Computed values

1. Al2ZnS4 (Fd-3m), Al_Zn: HSE06 transition level above valence band (+1/0) 3.37 eV, transition level below conduction band (+1/0) 0.06 eV
2. MgCd4S5 (I-4), S on Cd's site, in the growth that favours it most: r2SCAN+rVV10 with HSE06 band edges formation energy with Fermi level at valence band top (charge +3) 1.56 eV, formation energy with Fermi level at valence band top (charge +2) 1.12 eV, formation energy with Fermi level at valence band top (charge +1) 1.41 eV, formation energy with Fermi level at valence band top (charge 0) 2.21 eV, formation energy with Fermi level at valence band top (charge -1) 3.96 eV, formation energy with Fermi level at valence band top (charge -2) 6.07 eV
3. pyrite-type MgSe2 (Pa-3), F on Se's site: r2SCAN with HSE06 band edges (remark: further charges may be stable) transition level above valence band (0/-1) 0.95 eV, transition level below conduction band (0/-1) 1.69 eV
4. HfO2 (Pca21), Ti on Hf's site next to Y on Hf's site: HSE06 binding energy (positive if they attract) (Ti_Hf(0) + Y_Hf(0) → Ti_Hf–Y_Hf(0)) 0.29 eV, binding energy (positive if they attract) (Ti_Hf(0) + Y_Hf(-1) → Ti_Hf–Y_Hf(-1)) 0.15 eV, binding energy (positive if they attract) (Ti_Hf(-1) + Y_Hf(-1) → Ti_Hf–Y_Hf(-2)) -0.10 eV, binding energy (positive if they attract) (Ti_Hf(-2) + Y_Hf(-1) → Ti_Hf–Y_Hf(-3)) -0.31 eV